Simulation summary

## La₃Cu₃P₄ (space group I4̄3d)
DFT (PBEsol) results
density: 6.43 g/cm³
energy above competing phases: 123 meV/atom

## In2Si2O7 (space group P41212)
r2SCAN meta-GGA results
density: 5.36 g/cm³
cohesive energy: 5.55 eV/atom
experiment: In2Si2O7 (C2/m): density = 5112 kg/m³

## ScZrTi (space group P6̄m2)
r2SCAN+rVV10 results
density: 4.86 g/cm³
energy above competing phases: 79 meV/atom
cohesive energy: 4.97 eV/atom
states at Fermi level: 0.92 per eV per atom

## Fe₈Co₇Ni (space group R3m)
r2SCAN meta-GGA results
density: 8.38 g/cm³
energy above competing phases: 48 meV/atom
cohesive energy: 4.85 eV/atom
states at Fermi level: 0.28 per eV per atom